DFT results

Calculations on Sr2MgRh4Ga3 [P-4m2] with r2SCAN meta-GGA yield a PDOS(E_F) of strontium 4d orbitals per eV per atom of Sr of 0.21, a PDOS(E_F) of rhodium 4d orbitals per eV per atom of Rh of 0.33, a PDOS(E_F) of gallium 4s orbitals per eV per atom of Ga of 0.056 and a PDOS(E_F) of gallium 4p orbitals per eV per atom of Ga of 0.36. Calculations on La7Pt3 [P6_3mc] with r2SCAN meta-GGA yield a PDOS(E_F) of lanthanum 5d orbitals per eV per atom of La of 1.07, a PDOS(E_F) of lanthanum 4f orbitals per eV per atom of La of 0.10 and a PDOS(E_F) of platinum 5d orbitals per eV per atom of Pt of 0.12. Calculations on Ti2AgAl [P4/mmm] with r2SCAN meta-GGA yield a PDOS(E_F) of titanium 3d orbitals per eV per atom of Ti of 0.92, a PDOS(E_F) of silver 4d orbitals per eV per atom of Ag of 0.072 and a PDOS(E_F) of aluminum 3p orbitals per eV per atom of Al of 0.14. Calculations on Ba2MgAu [Amm2] with r2SCAN meta-GGA yield a PDOS(E_F) of barium 5d orbitals per eV per atom of Ba of 0.99 and a PDOS(E_F) of gold 5d orbitals per eV per atom of Au of 0.037. With r2SCAN meta-GGA, we obtain for YbP5 [P21] a PDOS(E_F) of ytterbium 5d orbitals per eV per atom of Yb of 0.12, a PDOS(E_F) of ytterbium 4f orbitals per eV per atom of Yb of 1.69 and a PDOS(E_F) of phosphorus 3p orbitals per eV per atom of P of 0.12. With r2SCAN meta-GGA, we obtain for In3O3N [Ima2] a PDOS(E_F) of indium 5s orbitals per eV per atom of In of 0.001, a PDOS(E_F) of indium 5p orbitals per eV per atom of In of 0.001, a PDOS(E_F) of oxygen 2p orbitals per eV per atom of O of 0.002 and a PDOS(E_F) of nitrogen 2p orbitals per eV per atom of N of 0.065. Calculations on WRhPd [Cmcm] with r2SCAN meta-GGA yield a PDOS(E_F) of tungsten 5d orbitals per eV per atom of W of 0.75, a PDOS(E_F) of rhodium 4d orbitals per eV per atom of Rh of 0.42 and a PDOS(E_F) of palladium 4d orbitals per eV per atom of Pd of 0.34. Calculations on Pd2CuAu2 [C2/m] with r2SCAN meta-GGA yield a PDOS(E_F) of palladium 4d orbitals per eV per atom of Pd of 0.38, a PDOS(E_F) of copper 3d orbitals per eV per atom of Cu of 0.096 and a PDOS(E_F) of gold 5d orbitals per eV per atom of Au of 0.089. Calculations on CsCl-type CaHg [Pm-3m] with r2SCAN meta-GGA yield a PDOS(E_F) of calcium 3d orbitals per eV per atom of Ca of 0.54 and a PDOS(E_F) of mercury 5d orbitals per eV per atom of Hg of 0.013. With r2SCAN meta-GGA, we obtain for Na4Si23 [Pm-3n] a PDOS(E_F) of silicon 3p orbitals per eV per atom of Si of 0.20. Calculations on TaNiZn [P-62m] with r2SCAN meta-GGA yield a PDOS(E_F) of tantalum 5d orbitals per eV per atom of Ta of 0.63, a PDOS(E_F) of nickel 3d orbitals per eV per atom of Ni of 0.50 and a PDOS(E_F) of zinc 3d orbitals per eV per atom of Zn of 0.011. With r2SCAN meta-GGA, we obtain for YFe2Al2B [P4/mmm] a PDOS(E_F) of yttrium 4d orbitals per eV per atom of Y of 0.87, a PDOS(E_F) of iron 3d orbitals per eV per atom of Fe of 0.72, a PDOS(E_F) of aluminum 3p orbitals per eV per atom of Al of 0.18 and a PDOS(E_F) of boron 2p orbitals per eV per atom of B of 0.085. With r2SCAN meta-GGA, we obtain for Y2ScNi9 [R-3m] a PDOS(E_F) of yttrium 4d orbitals per eV per atom of Y of 0.41, a PDOS(E_F) of scandium 3d orbitals per eV per atom of Sc of 0.52 and a PDOS(E_F) of nickel 3d orbitals per eV per atom of Ni of 0.63. With r2SCAN meta-GGA, we obtain for Fe4SnSb12 [Im-3] a PDOS(E_F) of iron 3d orbitals per eV per atom of Fe of 0.43, a PDOS(E_F) of tin 5s orbitals per eV per atom of Sn of 0.048, a PDOS(E_F) of tin 5p orbitals per eV per atom of Sn of 0.52, a PDOS(E_F) of antimony 5s orbitals per eV per atom of Sb of 0.023 and a PDOS(E_F) of antimony 5p orbitals per eV per atom of Sb of 0.14. Calculations on Sc2PdPt3Si4 [P-4m2] with r2SCAN meta-GGA yield a PDOS(E_F) of scandium 3d orbitals per eV per atom of Sc of 0.82, a PDOS(E_F) of palladium 4d orbitals per eV per atom of Pd of 0.45, a PDOS(E_F) of platinum 5d orbitals per eV per atom of Pt of 0.27 and a PDOS(E_F) of silicon 3p orbitals per eV per atom of Si of 0.33. With r2SCAN meta-GGA, we obtain for Y2PtCu3Ge4 [P-4m2] a PDOS(E_F) of yttrium 4d orbitals per eV per atom of Y of 0.46, a PDOS(E_F) of platinum 5d orbitals per eV per atom of Pt of 0.34, a PDOS(E_F) of copper 3d orbitals per eV per atom of Cu of 0.11, a PDOS(E_F) of germanium 4s orbitals per eV per atom of Ge of 0.043 and a PDOS(E_F) of germanium 4p orbitals per eV per atom of Ge of 0.28. Calculations on Ca3Au3Al8 [C2/m] with r2SCAN meta-GGA yield a PDOS(E_F) of calcium 3d orbitals per eV per atom of Ca of 0.30, a PDOS(E_F) of gold 5d orbitals per eV per atom of Au of 0.067 and a PDOS(E_F) of aluminum 3p orbitals per eV per atom of Al of 0.25. Calculations on MgPd8Cu2 [C2/m] with r2SCAN meta-GGA yield a PDOS(E_F) of palladium 4d orbitals per eV per atom of Pd of 1.13 and a PDOS(E_F) of copper 3d orbitals per eV per atom of Cu of 0.30. Calculations on Er2Ni2In [P4/mbm] with r2SCAN meta-GGA yield a PDOS(E_F) of erbium 5d orbitals per eV per atom of Er of 0.51, a PDOS(E_F) of nickel 3d orbitals per eV per atom of Ni of 0.40, a PDOS(E_F) of indium 5s orbitals per eV per atom of In of 0.030 and a PDOS(E_F) of indium 5p orbitals per eV per atom of In of 0.58. With r2SCAN meta-GGA, we obtain for Co4Ni3 [P6_3/m] a PDOS(E_F) of cobalt 3d orbitals per eV per atom of Co of 0.59 and a PDOS(E_F) of nickel 3d orbitals per eV per atom of Ni of 0.70. With r2SCAN meta-GGA, we obtain for HfPdAg [Cmcm] a PDOS(E_F) of hafnium 5d orbitals per eV per atom of Hf of 0.51, a PDOS(E_F) of palladium 4d orbitals per eV per atom of Pd of 0.085 and a PDOS(E_F) of silver 4d orbitals per eV per atom of Ag of 0.027. Calculations on ZrPdP [Pnma] with r2SCAN meta-GGA yield a PDOS(E_F) of zirconium 4d orbitals per eV per atom of Zr of 0.85, a PDOS(E_F) of palladium 4d orbitals per eV per atom of Pd of 0.25 and a PDOS(E_F) of phosphorus 3p orbitals per eV per atom of P of 0.14. With r2SCAN meta-GGA, we obtain for LaZnIn3 [I4mm] a PDOS(E_F) of lanthanum 5d orbitals per eV per atom of La of 0.31, a PDOS(E_F) of lanthanum 4f orbitals per eV per atom of La of 0.11, a PDOS(E_F) of zinc 3d orbitals per eV per atom of Zn of 0.004, a PDOS(E_F) of indium 5s orbitals per eV per atom of In of 0.038 and a PDOS(E_F) of indium 5p orbitals per eV per atom of In of 0.14. With r2SCAN meta-GGA, we obtain for CrMnAs [F-43m] a PDOS(E_F) of chromium 3d orbitals per eV per atom of Cr of 0.51, a PDOS(E_F) of manganese 3d orbitals per eV per atom of Mn of 0.41, a PDOS(E_F) of arsenic 4s orbitals per eV per atom of As of 0.020 and a PDOS(E_F) of arsenic 4p orbitals per eV per atom of As of 0.21. With r2SCAN meta-GGA, we obtain for monoclinic cobalt diantimonide [P2_1/c] a PDOS(E_F) of cobalt 3d orbitals per eV per atom of Co of 0.18, a PDOS(E_F) of antimony 5s orbitals per eV per atom of Sb of 0.007 and a PDOS(E_F) of antimony 5p orbitals per eV per atom of Sb of 0.065. Calculations on Ti3PdO [Cmcm] with r2SCAN meta-GGA yield a PDOS(E_F) of titanium 3d orbitals per eV per atom of Ti of 0.92, a PDOS(E_F) of palladium 4d orbitals per eV per atom of Pd of 0.25 and a PDOS(E_F) of oxygen 2p orbitals per eV per atom of O of 0.038. Calculations on PdZn8 [I4/mmm] with r2SCAN meta-GGA yield a PDOS(E_F) of palladium 4d orbitals per eV per atom of Pd of 0.085 and a PDOS(E_F) of zinc 3d orbitals per eV per atom of Zn of 0.005. Calculations on Sr2Mg3Zn4 [Cmce] with r2SCAN meta-GGA yield a PDOS(E_F) of strontium 4d orbitals per eV per atom of Sr of 0.80 and a PDOS(E_F) of zinc 3d orbitals per eV per atom of Zn of 0.005. With r2SCAN meta-GGA, we obtain for Sr2Mg3 [Fdd2] a PDOS(E_F) of strontium 4d orbitals per eV per atom of Sr of 1.04. With r2SCAN meta-GGA, we obtain for Ca3NiAl3Ge2 [P-62m] a PDOS(E_F) of calcium 3d orbitals per eV per atom of Ca of 0.24, a PDOS(E_F) of nickel 3d orbitals per eV per atom of Ni of 0.20, a PDOS(E_F) of aluminum 3p orbitals per eV per atom of Al of 0.30, a PDOS(E_F) of germanium 4s orbitals per eV per atom of Ge of 0.009 and a PDOS(E_F) of germanium 4p orbitals per eV per atom of Ge of 0.36. With r2SCAN meta-GGA, we obtain for CeEu3O6 [R-3] a PDOS(E_F) of cerium 5d orbitals per eV per atom of Ce of 0.045, a PDOS(E_F) of cerium 4f orbitals per eV per atom of Ce of 0.23, a PDOS(E_F) of europium 5d orbitals per eV per atom of Eu of 0.034, a PDOS(E_F) of europium 4f orbitals per eV per atom of Eu of 3.46 and a PDOS(E_F) of oxygen 2p orbitals per eV per atom of O of 0.078. With r2SCAN meta-GGA, we obtain for Sr5Ag4In [P4/mmm] a PDOS(E_F) of strontium 4d orbitals per eV per atom of Sr of 0.85, a PDOS(E_F) of silver 4d orbitals per eV per atom of Ag of 0.029, a PDOS(E_F) of indium 5s orbitals per eV per atom of In of 0.036 and a PDOS(E_F) of indium 5p orbitals per eV per atom of In of 0.72.